Calculations on the Y-Mg pair (Y(Al)–Mg(Al)) in corundum (Al2O3) (ground-state configuration in each charge state) with hybrid DFT (HSE06) (remark: the supercell may bias an open shell's anisotropy; not checked against measurements) yield a thermodynamic transition level ε(+1/0) relative to the valence band maximum at a hydrostatic volumetric strain of -1.5% of 0.361 eV, a thermodynamic transition level ε(+1/0) relative to the valence band maximum at a hydrostatic volumetric strain of +1.5% of 0.459 eV, a thermodynamic transition level ε(+1/0) relative to the valence band maximum under -2% biaxial strain in the (001) plane of 0.215 eV, a thermodynamic transition level ε(+1/0) relative to the valence band maximum under +2% biaxial strain in the (001) plane of 0.396 eV, an ε(+1/0) − E_VBM for the lowest-energy orientation under [100] uniaxial stress at -1% strain of 0.376 eV and an ε(+1/0) − E_VBM for the lowest-energy orientation under [100] uniaxial stress at +1% strain of 0.415 eV.

Calculations on Nb on Hf's site next to Sn on Hf's site in monoclinic HfO2 (space group P21/c) (in its lowest form at each charge) with hybrid DFT (HSE06) (remark: the supercell may bias an open shell's anisotropy; its two charges lie on unlike sites or axes; not checked against measurements) yield a thermodynamic transition level ε(0/-2) relative to the valence band maximum at a hydrostatic volumetric strain of -1.5% of 4.623 eV, a thermodynamic transition level ε(0/-2) relative to the valence band maximum at a hydrostatic volumetric strain of +1.5% of 4.350 eV, a thermodynamic transition level ε(0/-2) relative to the valence band maximum under -2% biaxial strain in the (001) plane of 4.823 eV, a thermodynamic transition level ε(0/-2) relative to the valence band maximum under +2% biaxial strain in the (001) plane of 4.155 eV, a (0/-2) charge transition level above the VBM at -1% strain under uniaxial stress along [100] of 4.569 eV and a (0/-2) charge transition level above the VBM at +1% strain under uniaxial stress along [100] of 4.392 eV.